crystal, symmetry, case, method, remark, result
MgHg2ZnTe4, I-4, -, PBE+D3(BJ), -, volume per atom 33.2 A^3/atom
tetragonal Sr₂ScNbO₆, No. 123, -, GGA-PBEsol, -, cell parameter a 4.027 angstrom; cell parameter along the c axis 8.094 angstrom; ρ_calc 5.175 g/cm³; mean nearest-neighbour distance 2.124 angstrom; avg. distance from Nb to its 6 NNs 1.984 angstrom
rhombohedral NiBr₂, No. 166, "sheet, 3L", LDA, -, maximum local spin moment 1.306 μB
monoclinic Ta₃TiGe₂Si₆, No. 5, -, GGA-PBEsol, "doubtful: the average over energy may be far from the value at the Fermi level itself, and can even change the other way", density of states within about 0.4 eV of the Fermi energy 0.342 states/eV per atom